tetragonal Mo₅B₂P in I4/mcm, #140, one boron and one molybdenum atom with their lattice sites swapped, charge: 0 | r²SCAN (remark: ends as another defect, in which an exchanged atom lies far from the site that it was given) | antisite pair formation energy (nearby sites): 5.12 eV
cristobalite-like germanium(IV) selenide in I-42d, #122, one germanium and one selenium atom with their lattice sites swapped, charge: 0 | r²SCAN+rVV10 | antisite pair formation energy (nearby sites): 3.10 eV
double perovskite RuHoBa₂O₆, one holmium and one ruthenium atom with their lattice sites swapped, charge: 0 | r²SCAN | antisite pair formation energy (nearby sites): 3.03 eV
monoclinic CrSr₂SbO₆ in C2/m, #12, one chromium and one antimony atom with their lattice sites swapped, charge: 0 | r²SCAN+U | antisite pair formation energy (nearby sites): 1.00 eV